DFT results

Within r2SCAN+rVV10, one N2 molecule on free-standing pristine graphene (permeation TS) (remark: bonds of the sheet break open; the gas bonds to the opening on its way, and may stay there) is found to have a d(COM–sheet mid-plane) of 0.02 angstrom, a tilt angle θ between the molecular axis and the 2D sheet's normal of 90 degrees, a Bader charge of the molecule of -1.91 e, a shortest N(molecule)–C(sheet) distance of 1.34 angstrom, a nitrogen-nitrogen bond length in the molecule of 1.347 angstrom and a pore expansion ⟨Δr_∥⟩ (mean in-plane displacement of the nearest atoms, positive away from the guest) of 0.12 angstrom.